{"formula": "clean Mo(110) surface versus an a-SiO₂ surface with 4.1 OH groups per nm²", "case": "initial uptake of MoCl5 after the inhibitor butanoic acid (100 Pa; a layer with a one-molecule gap in each cell wherever it stays), partial pressure of the precursor: 10 Pa", "xc": "transition-state theory on r²SCAN+rVV10 (no better than guessing on published processes)", "remark": "this method missed its lab check on sticking probabilities; first steps on ideal surfaces, not a film's selectivity; one patch of a glass that a learned potential made; the slab has a lower form; this approach missed its lab check on selectivity; uptake on SiO2 is rough", "log10 of the uptake rate ratio of Mo(110) to SiO₂ at 250 °C": 2.8}